Computed values

Task: estimate the GGA-PBEsol result for ScAs in P6₃/mmc, No. 194.
Answer: magnetic moment 0.00 μ_B/atom

Q: What does r²SCAN give for the (10-10) surface of RuPtSn2 in P-3m1?
A: The workfunction is 4.40 eV.

Task: estimate the HSE result for SrCa2O3 in P-3m1.
Answer: calculated minimum direct band gap 5.31 eV and calculated band gap in the presence of spin-orbit coupling 4.99 eV

Task: estimate the r2SCAN+rVV10 result for the (21-30) surface of Na2Cd in P63/mmc.
Answer: surface energy σ 0.23 J/m²